Calculated properties

We ran PET-OMat-S (machine-learned potential) on Cr2Ge6Mo [C222, No. 21] and found that its volume is 14.6 Å³ per atom.